DFT results

compound & space group & system & functional & remark & result & experiment \\
\hline
full-Heusler MnCo$_{2}$Ge & - & -3% biaxial strain parallel to (001) & LDA & - & magnetic moment per atom 1.20 μ_B/atom & unstrained MnCo2Ge (Heusler, Fm-3m): saturation moment per atom 1.23 μB \\
ordered Hf$_{0.5}$Ti$_{0.5}$SSe & P-3m1 & - & LDA & doubtful: it includes the strain energy of another functional's geometry & E$_{f}$ -1.34 eV atom⁻¹ & - \\
ordered Ta$_{0.25}$Nb$_{0.75}$AsSe & C2 & at p = 5 GPa & r²SCAN & - & computed band gap 0.00 eV & - \\
Magnéli phase V$_{9}$O$_{17}$ & - & +0.75% biaxial strain parallel to (001) & r²SCAN & - & spin polarization around the Fermi energy 99.83 %; average in-plane normal stress (+ tensile, − compressive) 2.729 GPa & - \\
SiP2O6F2 & P-3 & -1.5% biaxial strain in the (0001) plane & r2SCAN+D3(BJ) & - & conduction-band effective mass 0.54 m₀ & - \\
Tl$_{2}$CuMnCl$_{6}$ & C2/m & UUD spin structure & LDA & doubtful & ΔE vs. the calculation with initially parallel spins 61.94 meV per Mn atom & - \\
TiNiCuAl & P-3m1 & - & r²SCAN & - & mean density of states in a window of roughly ±0.2 eV centred on E$_{F}$ 0.477 states/eV per atom & - \\
Pb$_{4}$SnSe$_{3}$Te$_{2}$ & R3m & -0.75% biaxial strain parallel to (11-20) & PBEsol & - & strain-induced change in total energy 1.043 meV per atom; average in-plane normal stress (+ tensile, − compressive) -0.736 GPa & - \\
Ba$_{2}$Sr$_{2}$SnS$_{5}$ & P1 & ordered, space group P1, 44% unlike pairs & PET-OMat-S (machine-learned potential) & - & cell volume per atom 30.0 Å³ per atom & - \\
LaCuZnGe$_{2}$ & I-4m2 & - & HSE12 & - & computed band gap 0.00 eV & - \\
Ca$_{2}$Au$_{3}$As$_{4}$ & P4mm & - & r²SCAN & - & computed band gap 0.00 eV & - \\
simple cubic Sn & - & - & LDA (VWN) & - & mean density of states in a window of roughly ±0.2 eV centred on E$_{F}$ 0.574 states/eV per atom; mean carrier speed at the Fermi energy 13.38 10⁵ m/s & - \\
C$_{5}$H$_{8}$Cl$_{8}$Ta$_{2}$O$_{5}$ & P2$_{1}$/c & - & r2SCAN+D3(BJ) & - & mass density 2.973 g/cm3; mean NN distance 1.565 Å; unit-cell parameter a 8.804 Å; b 15.31 Å; c lattice constant 13.58 Å; interaxial angle β in the conventional cell 104.4 ° & - \\
Fe$_{4}$PdPtB$_{4}$ & P4/m & ferromagnetic configuration & PBEsol+SOC & - & computed band gap 0.00 eV & - \\
YAgAl & P-6m2 & - & BLYP & - & mean density of states in a window of roughly ±0.2 eV centred on E$_{F}$ 0.528 states/eV per atom & - \\
C2H4As4 & Cc & - & LDA & - & computed band gap 1.34 eV & - \\